Simulation summary

When P replacing O (3-fold site) in YSeO3F (P21/c) (1 in 12) is calculated with GGA-PBEsol, the substitution energy is 5.39 eV.

When the (100) surface of BiCoO3 (Pnma) (10.9 Å film) is calculated with DFT-LDA, the average DOS within approximately ±0.2 eV of the Fermi level is 0.499 states/eV per atom.

When a (010) film of CrPt5 (about 12 Å thick, with Ir for the outermost Pt) is calculated with GGA-PBEsol, the computed bandgap is 0.00 eV.

When a CdHg4SeTe4(010) slab (Imm2) (9.1 Å film) is calculated with HSE, the computed minimum direct energy gap is 1.304 eV.